gaseous In(O)H (name: hydridooxoindium) was studied in binary-encounter-Bethe (BEB) theory on Hartree-Fock orbitals with an ωB97M-V threshold (remark: not checked against measurements), where its Maxwell-averaged electron ionisation rate coefficient ⟨σv⟩ at T$_e$ = 2 eV equals 3.4e-16 m³/s, its Maxwell-averaged electron ionisation rate coefficient ⟨σv⟩ at T$_e$ = 3 eV equals 2.2e-15 m³/s, its Maxwell-averaged electron ionisation rate coefficient ⟨σv⟩ at T$_e$ = 5 eV equals 1.2e-14 m³/s and its Maxwell-averaged electron ionisation rate coefficient ⟨σv⟩ at T$_e$ = 10 eV equals 5.2e-14 m³/s.

Within binary-encounter-Bethe (BEB) theory on Hartree-Fock orbitals with an ωB97M-V threshold, gaseous Rh(iPr-amd)(CO) (name: carbonyl(N,N'-diisopropylacetamidinato)rhodium) (remark: not checked against measurements; Hartree-Fock's electronic state may differ from DFT's) is found to have a Maxwell-averaged electron ionisation rate coefficient ⟨σv⟩ at T$_e$ = 2 eV of 1.1e-15 m³/s, a Maxwell-averaged electron ionisation rate coefficient ⟨σv⟩ at T$_e$ = 3 eV of 7.1e-15 m³/s, a Maxwell-averaged electron ionisation rate coefficient ⟨σv⟩ at T$_e$ = 5 eV of 4.2e-14 m³/s and a Maxwell-averaged electron ionisation rate coefficient ⟨σv⟩ at T$_e$ = 10 eV of 2.1e-13 m³/s.